Calculated properties

Calculations on thiophene adsorbed on amorphous HfO2 with 6.7 OH per nm² (coverage 0.84 per nm², intact) with r2SCAN+rVV10 (remark: one small patch, and a learned potential made the glass) yield a q_ads (Bader, net) of 0.01 e and an adsorption-induced change in vacuum level, ΔE_vac of -0.05 eV.
With r2SCAN, we obtain for Mn on Y's site in YAl3N4 (Cm) (an ordered alloy) a Bader charge of the Mn atom in charge state +2 of 1.64 e, a Bader charge of the Mn atom in charge state +1 of 1.57 e, a Bader charge of the Mn atom in charge state 0 of 1.46 e and a Bader charge of the Mn atom in charge state -1 of 1.25 e.
With scalar-relativistic MP2, we obtain for the cadmium–osmium neutral-atom pair in isolation (lowest electronic state found, head-on collision, by centre-of-mass energy) (remark: not checked against measurements; lacks spin-orbit coupling, which matters here) a minimum interatomic separation R_min in a collision at 1 eV of 2.207 Å, a minimum interatomic separation R_min in a collision at 3 eV of 2.037 Å, a minimum interatomic separation R_min in a collision at 10 eV of 1.791 Å, a minimum interatomic separation R_min in a collision at 30 eV of 1.521 Å and a minimum interatomic separation R_min in a collision at 100 eV of 1.232 Å.
With r2SCAN+rVV10, we obtain for the reaction [C5H7O2]* + RuO4 → [C5H7O2]O2RuO2* at a full inhibitor layer of acetylacetone (enol) (bound by Hacac + NH2* → C5H7O2* + NH3; 3.4 per nm²) on a-Si₃N₄ surface bearing 4.3 NH₂ groups and 4.3 NH groups per nm² (1.16 nm² cell) (remark: one patch of a glass that a learned potential made; the slab has a lower form) a shorter reacting C–O bond distance at the saddle point of 2.10 Å and a reacting C-O distance at the transition state (longer of two) of 2.16 Å.
With optB88-vdW//rev-vdW-DF2, we obtain for the dissociation step *Al(CH₂CHCH₂)(C₂H₅)₂ → *Al(C₂H₅)₂ + *CH₂CHCH₂ on the (110) facet of IrAl terminated by both Al and Ir (remark: this method puts whole depositions too far uphill) a reaction energy with each species adsorbed separately of -0.39 eV.
With ωB97M-V//ωB97X-D3(BJ), we obtain for the gas-phase dissociative ionization e⁻ + TiH2F → TiHF⁺ + H + 2 e⁻ (remark: not checked against measurements; an electronic state is unsure) a thermochemical onset at 0 K of 10.28 eV.
With ωB97M-V//r2SCAN+rVV10, we obtain for the reaction [C2H3O2]* + HfCp2Cl2 → Cl* + [C2H3O2]Hf(C5H5)2Cl (HfCp2Cl2 = dichlorobis(cyclopentadienyl)hafnium) at a full inhibitor layer of acetic acid (bound by AcOH + OH* → C2H3O2* + H2O; 3.4 per nm²) on amorphous SiO₂ with 4.1 OH per 100 Å² of surface (1.45 nm² cell) (remark: not checked against measurements; a spectator ligand has slipped on or left its metal; from a constrained structure, not a true saddle; one patch of a glass that a learned potential made; the slab has a lower form) an apparent activation energy relative to the separated reactants of 1.32 eV and a transition-state energy relative to the adsorbed state of 2.37 eV.
Calculations on gaseous AuCl(C2H4)⁻ (doublet, anion of: chloro(ethylene)gold) with ωB97X-D3(BJ) yield an Au-Cl internuclear distance of 2.357 Å, a shortest Au–C bond length (central atom to ligand) of 2.083 Å, a longest center-to-ligand Au–C distance of 2.883 Å and a C2H4-Au-Cl angle of 162 degrees.
With harmonic transition-state theory on rev-vdW-DF2, we obtain for the reaction CH3OH* → CH2OH* + H* on Rh(111) precovered with 3.0 CH2CHCH2 per nm² (1.01 nm² cell) (remark: this method missed its lab check on clean surfaces' barriers; any barrier to entering the layer is left out) a log10 of the reactive sticking coefficient at 300 °C, neglecting site blocking by the layer of -4.6.
Calculations on MoF₂(ads) → MoF(ads) + F(ads) on the Mo(321) surface with harmonic transition-state theory on rev-vdW-DF2 (remark: this method missed its lab check on barriers) yield a log10(k_f/s⁻¹) at 200 °C of 12.6, a log10(k_f/s⁻¹) at 300 °C of 12.6, a log10(k_f/s⁻¹) at 400 °C of 12.6 and a log10 of the site-normalized backward rate constant in s⁻¹ at unit coverages, 300 °C of 6.2.
Calculations on the reaction Mo(NH)F5* → Mo(HF)NF4* on Mo/N-terminated β-Mo2N(001) with harmonic transition-state theory on r2SCAN+rVV10//rev-vdW-DF2 (remark: the same calculation in rev-vdW-DF2 missed its lab check on barriers; may include the slab's own magnetism; a lower path, on which other bonds change too, may exist) yield a log10(k_f/s⁻¹) at 200 °C of -0.9, a log10(k_f/s⁻¹) at 300 °C of 1.5, a log10(k_f/s⁻¹) at 400 °C of 3.2 and a log10 k_b(300 °C) in s⁻¹, backward reaction of 7.3.
With PBEsol on HSE06 geometries, we obtain for interstitial H (charge -1; 3.4 Å into the Si0.75Ge0.25 from the interface; nearest its centre are H at 0.0 Å, Si at 1.6 Å and Si at 2.4 Å) in a stack of SiO₂ on (001)-oriented Si₀.₇₅Ge₀.₂₅ strained to match the silicon lattice (remark: atoms' shifts narrowly missed their lab check; one small model of the interface; the alloy is an ordered stand-in) an initial-state shift in the 2p binding energy of one silicon atom caused by the defect centered 4.4 Å away of -0.29 eV and an initial-state shift in the 2p binding energy of one germanium atom caused by the defect centered 4.4 Å away of -0.25 eV.
Calculations on SiClI₂(ads) → SiI₂(ads) + Cl(ads) on Si-terminated NiSi₂(111) with harmonic transition-state theory on rev-vdW-DF2 (remark: this method missed its lab check on barriers; a reactant or product has no intact minimum) yield a log10(k_f/s⁻¹) at 200 °C of 5.4, a log10(k_f/s⁻¹) at 300 °C of 6.8 and a log10(k_f/s⁻¹) at 400 °C of 7.7.
Calculations on Re on Si's site in diamond cubic Si (Fd-3m) (net spin 1 μB at charge 0 and 0 μB at charge -1) with r2SCAN + one-dimensional multiphonon theory with HSE06 coupling (remark: other routes probably dominate; such values missed their lab check badly, and real capture can be far faster) yield a direct multiphonon-emission cross section for conduction-band electron capture at 300 K, q = 0 of 8.3e-24 cm².
Calculations on O-vacancy defect in a-In-Ga-Zn-O of metal composition In:Ga:Zn = 1:3:6 (atomic) (154-atom sample no. 3) with HSE06 (relaxed in HSE06) + transition-state theory with r2SCAN prefactors (remark: a learned potential made the glass; not checked against measurements) yield a log10 diffusion coefficient (cm²/s) of the defect with charge +2 at T = 100 °C of -21.6, a log10 diffusion coefficient (cm²/s) of the defect with charge +2 at T = 200 °C of -17.2, a log10 diffusion coefficient (cm²/s) of the defect with charge +2 at T = 300 °C of -14.4 and a log10 diffusion coefficient (cm²/s) of the defect with charge +2 at T = 400 °C of -12.4.
Calculations on the reaction SiH3(g) + H* → SiH4(g) (abstraction by a radical) at a surface Ge atom on H-covered Ge(111) (1.25 nm² cell) with r2SCAN+rVV10 (remark: this method missed its lab check on barriers; no saddle was found; the barrier from the intact adsorbed state is unknown) yield a ΔE‡ (from the start of the path) of 0.00 eV.
Calculations on TiCl₄ on the OH/H-terminated Si₀.₅Ge₀.₅(100) surface (OH on each dimer's Si, H on its Ge, on alternate sides of the row) (coverage 0.82 per nm², intact) with RPBE-D3//r2SCAN+rVV10 (remark: not checked against measurements; one random arrangement of the alloy) yield an electronic adsorption energy ΔE_ads, exothermic negative of -0.74 eV.
Calculations on an ordered alloy formed by replacing 1 out of every 6 Al atoms with Sc in AlN (No. 186) (wurtzite structure, neutral Al5ScN6 cell of symmetry P31m, in tension along [0001], other stresses relaxed) with r2SCAN yield a transverse strain ε_[2-1-10] under an applied tensile strain of 1% of -0.2 %, a transverse strain ε_[2-1-10] under an applied tensile strain of 2.5% of -0.6 %, a transverse strain ε_[2-1-10] under an applied tensile strain of 5% of -1.0 %, a transverse strain ε_[2-1-10] under an applied tensile strain of 7.5% of -1.4 %, a transverse strain ε_[2-1-10] under an applied tensile strain of 10% of -1.7 % and a transverse strain ε_[2-1-10] under an applied tensile strain of 12.5% of -2.0 %.
Calculations on Y on Hf's site near the interface of monoclinic HfO2(001) on amorphous SiO2 (0.9 Å into the monoclinic HfO2 from interface 2, at a site bonded to 7 O) with HSE06 (remark: one site in one model) yield a total spin moment in charge state +1 of 0.00 Bohr magnetons, a shortest bond length of the Y atom, to O, charge state +1 of 2.06 Å and an IAO charge on the yttrium atom (q = +1) of 1.31 e.
Calculations on H2 adsorbed on amorphous Al₂O₃ with 7.2 OH per nm², carrying the product of O-H* + WCl₅ → O-WCl₄* + HCl (1.11 nm² cell, gas at 10 Pa) with transition-state theory on rev-vdW-DF2//r2SCAN+rVV10 (remark: not checked against measurements; one patch of a glass that a learned potential made; the precursor's own reaction is doubtful; the slab has a lower form) yield a base-10 logarithm of the equilibrium fractional coverage of the intact adsorbate at 250 °C, without reactions of -10.5.
Calculations on an F atom (bonded to Mo; accepting an H bond from O; one of 4 alike) of intact adsorbed MoF6 on a-InGaZnO₄ functionalized with OH at 6.9 groups/nm² (coverage 0.86 per nm²) with r2SCAN ΔSCF on r2SCAN+rVV10 geometries (remark: its lab check passed, but had no case like this; one small patch, and a learned potential made the glass; the surface is metastable, as it has a lower form; at best metastable, as a reacted form is lower; a bond of the surface opens) yield a F 1s core ionization energy (relative to the vacuum level of the surface with no adsorbate, calibrated using one experimental peak) of 689.51 eV.
Calculations on a free-standing (011) film of 8 cation layers cut from polar orthorhombic (Pca21) ZrO2 (polar axis c, with 1 × (O replaced by N on the positive face and O replaced by F on the negative face) per 38 Å² cell) with r2SCAN+rVV10 (remark: not checked against measurements) yield a (d_7,8 − d_bulk)/d_bulk for cation planes numbered from the +P face of -9.8 %.
With HISS + one-dimensional multiphonon theory with HSE06 coupling, we obtain for the v_N-Ca_Ga associate in wurtzite GaN (net spin 1 μB at charge +1 and 0 μB at charge 0) (remark: from an extrapolated curve; such values missed their lab check badly, and real capture can be far faster) a σ_p (direct multiphonon, 300 K, q = 0) of 3e-15 cm².
With optB88-vdW//rev-vdW-DF2, we obtain for the surface reaction RuCl₄(ads) + SiI₃(ads) → RuCl₃(ads) + SiClI₃(ads) on the Ru/Si-terminated (110) surface of CsCl-type RuSi (remark: this method puts whole depositions too far uphill) a reaction energy with each species adsorbed separately of 1.16 eV.